Computed values

optB88-vdW predicts that Ca2HfTaN4 (P2/m) has a density of states N(E) averaged over approximately E_F ± 0.4 eV of 0.202 states/eV per atom. SCAN+rVV10 gives a neutral Pt interstitial in tetragonal Al4 La2 Ni1 Pt3 (P4̄m2, #115) (30-atom cell) a density of states N(E) averaged over approximately E_F ± 0.4 eV of 0.625 states/eV per atom. HSEsol predicts that a Pb dopant on a Sn site (site 1 of 4) in orthorhombic Ba2 Ga3 Sn5 (C222, #21) (1 in 15) has a density of states N(E) averaged over approximately E_F ± 0.4 eV of 0.341 states/eV per atom. TM gives neutral Ti on the Zn site in tetragonal Al1 Ti2 Zn1 (P4/mmm, #123) (32-atom cell) a density of states N(E) averaged over approximately E_F ± 0.4 eV of 0.976 states/eV per atom. PBEsol gives C substituting for N (next to 6 In) in YIn3N4 (Pm-3m) (6.25% C) a density of states N(E) averaged over approximately E_F ± 0.4 eV of 0.329 states/eV per atom. PBEsol predicts that a neutral Xe interstitial in trigonal As2 Cu2 La1 Sr1 (P3̄m1, #164) (24-atom cell) has a density of states N(E) averaged over approximately E_F ± 0.4 eV of 0.385 states/eV per atom. r²SCAN+rVV10 gives tetragonal Cu3 Ni4 (I4/mmm, #139) a density of states N(E) averaged over approximately E_F ± 0.4 eV of 0.854 states/eV per atom, a spin polarization near the Fermi level of -64.28 % and a maximum local spin moment of 0.683 μB. SG4 predicts that a neutral W vacancy (site 3 of 7) in Ta4NbW11 (P-4m2) (32-atom cell) has a density of states N(E) averaged over approximately E_F ± 0.4 eV of 0.591 states/eV per atom. MS0 predicts that WMoAl2 (P4mm) has a density of states N(E) averaged over approximately E_F ± 0.4 eV of 0.496 states/eV per atom. HISS predicts that a Cd dopant on a Mg site in tetragonal Ir1 Mg1 Pt1 Sc1 (P4mm, #99) (1 in 8) has a density of states N(E) averaged over approximately E_F ± 0.4 eV of 0.168 states/eV per atom. PBEsol predicts that a Nb dopant on a Mo site in tetragonal Cu1 Mo1 Pt2 (P4/mmm, #123) (1 in 8) has a density of states N(E) averaged over approximately E_F ± 0.4 eV of 0.585 states/eV per atom. r2SCAN gives a Fe dopant on a Ti site (15-fold site) in hexagonal Si3 Ti5 (P6₃/mcm, #193) (1 in 20) a density of states N(E) averaged over approximately E_F ± 0.4 eV of 0.642 states/eV per atom, a spin polarization near the Fermi level of -2.22 %, a total spin moment per cell of 3.599 μB and a maximum local spin moment of 2.980 μB. optB88-vdW predicts that a W dopant on a Hf site (14-fold site) in trigonal Al2 Cu3 Hf2 Ni1 (P3m1, #156) (1 in 8) has a density of states N(E) averaged over approximately E_F ± 0.4 eV of 0.428 states/eV per atom. HSEsol predicts that a neutral vacant Nb site (8-fold site) in tetragonal Nb8 V1 (I4/mmm, #139) (27-atom cell) has a density of states N(E) averaged over approximately E_F ± 0.4 eV of 1.107 states/eV per atom. rVV10 predicts that a Bi dopant on a Mo site (site 3 of 3) in monoclinic Mo3 S2 Te6 W1 (Pm, #6) (1 in 6) has a density of states N(E) averaged over approximately E_F ± 0.4 eV of 0.402 states/eV per atom. r2SCAN gives orthorhombic Cu1 Ge1 Zr1 (Pnma, #62) a density of states N(E) averaged over approximately E_F ± 0.4 eV of 0.406 states/eV per atom. r2SCAN gives tetragonal As1 Pd2 Ru2 Sb1 (P4̄m2, #115) a density of states N(E) averaged over approximately E_F ± 0.4 eV of 0.548 states/eV per atom, a polycrystalline shear modulus in the Voigt-Reuss-Hill approximation of 56.51 GPa, a VRH Young's modulus of 152.9 GPa, an excess enthalpy over a mechanical mixture of F4̄3m RuPdSb and F4̄3m RuPdAs of 9.066 meV/atom, a Poisson's ratio (Hill) of 0.353 and a v_L (polycrystal) of 5.025 km/s. r²SCAN+SOC gives an Al dopant on a Ga site (12-fold site) in tetragonal Ca1 Ga5 Pt1 (P4/mmm, #123) (1 in 20) a density of states N(E) averaged over approximately E_F ± 0.4 eV of 0.280 states/eV per atom. r2SCAN predicts that tetragonal Cu4 Nb4 Si4 Ta1 (I4/m, #87) has a density of states N(E) averaged over approximately E_F ± 0.4 eV of 0.303 states/eV per atom. PBEsol predicts that Bi substituting for Au in delta-AuSn (P63/mmc) (1 in 16) has a density of states N(E) averaged over approximately E_F ± 0.4 eV of 0.385 states/eV per atom. MS0 predicts that hexagonal Cr3 Hf2 Ir1 (P6₃/mmc, #194) has a density of states N(E) averaged over approximately E_F ± 0.4 eV of 0.894 states/eV per atom. HSE06 predicts that a B dopant on an As site in cubic As1 Cu3 S4 (P4̄3m, #215) (1 in 4) has a density of states N(E) averaged over approximately E_F ± 0.4 eV of 0.356 states/eV per atom. HISS gives a N dopant on an O site (site 4 of 8) in monoclinic Ca3 La1 O12 Ti4 (Pm, #6) (1 in 24) a density of states N(E) averaged over approximately E_F ± 0.4 eV of 0.136 states/eV per atom. HSE12s gives an I dopant on a Te site in tetragonal In1 Ni5 Te1 (P4/mmm, #123) (1 in 4) (remark: doubtful: it relaxed to a cell whose proportions differ from the given one's by over 8%) a density of states N(E) averaged over approximately E_F ± 0.4 eV of 0.372 states/eV per atom. HSE06 predicts that D022 MoNi₃ has a density of states N(E) averaged over approximately E_F ± 0.4 eV of 0.525 states/eV per atom. vdW-DF-cx gives a Hf dopant on a Ti site (next to 9 Pd and 5 Ti) in tetragonal Pd5 Ti3 (P4/mmm, #123) (1 in 12) a density of states N(E) averaged over approximately E_F ± 0.4 eV of 0.763 states/eV per atom. r2SCAN predicts that neutral Zr on the Pd site (site 1 of 5) in tetragonal Pd12 Sc1 Zr3 (P4/mmm, #123) (32-atom cell) has a density of states N(E) averaged over approximately E_F ± 0.4 eV of 0.319 states/eV per atom. PBEsol gives a C dopant on an O site (next to 1 Rh) in trigonal Ba3 Ca1 O9 Rh2 (P3̄m1, #164) (1 in 18) a density of states N(E) averaged over approximately E_F ± 0.4 eV of 0.420 states/eV per atom, a spin polarization near the Fermi level of -35.97 %, a total spin moment per cell of 5.985 μB and a maximum local spin moment of 0.975 μB. GFN1-xTB (tight binding) gives a neutral S vacancy (site 3 of 3) in NbW3S3Se5 (Pm) (24-atom cell) a density of states N(E) averaged over approximately E_F ± 0.4 eV of 0.409 states/eV per atom. PBEsol predicts that tetragonal C1 Mo2 Si2 Y1 (P4/mmm, #123) has a density of states N(E) averaged over approximately E_F ± 0.4 eV of 0.537 states/eV per atom. LDA gives a Si dopant on a Co site in L12 TaCo₃ (1 in 24) a density of states N(E) averaged over approximately E_F ± 0.4 eV of 1.008 states/eV per atom. LDA (VWN) predicts that rhombohedral Ge1 Mg3 Rh3 (R3̄m, #166) has a density of states N(E) averaged over approximately E_F ± 0.4 eV of 0.231 states/eV per atom.